Within r²SCAN, disilicon dinitride oxide (space group Cmc2₁, No. 36) (sinoite structure, axes c < b < a, in tension along [100], other stresses relaxed) is found to have a distance between the Si-O neighbours that the load stretches most (at 27.5% tensile strain) of 1.853 Å.
Within HSE, Mg on Ga's site next to O on P's site in zinc-blende GaP (space group F-43m) (charge -1, spin 1/2, about Cs symmetry, nucleus: Ga with 4 P at 2.36 to 2.37 Å, 3.9 Å from the atom with the most spin) (remark: the isotropic part lacks core polarization) is found to have an isotropic ⁶⁹Ga hyperfine coupling a of 96.9 MHz and an axial ⁶⁹Ga hyperfine coupling b (A∥ = a + 2b) of 4.55 MHz.